AgC2Rb (P42/mmc, no. 131)
functional: HSE06
calculated VBM–CBM gap: 3.5 eV

AcLaSeTe3Tl2 (C2/m, no. 12), (001) plane strained biaxially by +0.5%
functional: PBE0
calculated VBM–CBM gap: 2.5 eV

S2SeSn2Te (Cm, no. 8)
functional: LDA
calculated VBM–CBM gap: 0.0 eV

ZrNb3C2P2 (P3m1)
functional: PBEsol
calculated VBM–CBM gap: 0.0 eV

B2Ga2NP3 (P3m1, no. 156)
functional: HSE06
calculated VBM–CBM gap: 0.0 eV

wurtzstannite Cu2GeHgS4
functional: GLLB-SC
calculated VBM–CBM gap: 1.1 eV
measured: band gap 1.6 eV (high-temperature orthorhombic)

InNi4SbSn2 (I4/mmm, no. 139)
functional: HISS
calculated VBM–CBM gap: 0.0 eV

Rh8Ag (I4/mmm), on the lattice of Pt8Ag
functional: HSE06
calculated VBM–CBM gap: 0.0 eV

CaO8Se2Tl2 (R-3m, no. 166), in the unit cell of SrTl2Se2O8
functional: LAK
calculated VBM–CBM gap: 4.7 eV

Ce2In2La (Imm2, no. 44)
functional: PBEsol
calculated VBM–CBM gap: 0.0 eV

La2N2Se2Ti (I4/mmm, no. 139), in the unit cell of La2ZrN2Se2
functional: HSE12
calculated VBM–CBM gap: 1.2 eV

BeMnSe2 (P-4m2, no. 115), spin-parallel state
functional: HSE06
calculated VBM–CBM gap: 1.8 eV

FePdPt2 (Pmmm, no. 47)
functional: MS-B86bl
calculated VBM–CBM gap: 0.0 eV

CuInS4Sb (Imma, no. 74)
functional: HSE06
calculated VBM–CBM gap: 0.0 eV

Ta3Nb2MoC6 (P3m1)
functional: LDA
calculated VBM–CBM gap: 0.0 eV

BeHgS5Zn3 (Imm2, no. 44)
functional: DD-r2SCANH
calculated VBM–CBM gap: 2.9 eV